DFT results

- HfCu2Al in P6_3/mmc, with the lattice vectors of TiCu2Al: LDA (VWN) N(E) within ~0.2 eV of E_F 0.302 states/eV per atom
- InGa2PSb2 in P3m1: PBEsol E_f -0.08 eV atom⁻¹
- NbPt6Sn in P4/mmm: HSE06 (remark: doubtful: it includes the strain energy of another functional's geometry) E_f -0.64 eV atom⁻¹
- InGa2AlP4 in P3m1: HSE06 calculated E_gap 1.85 eV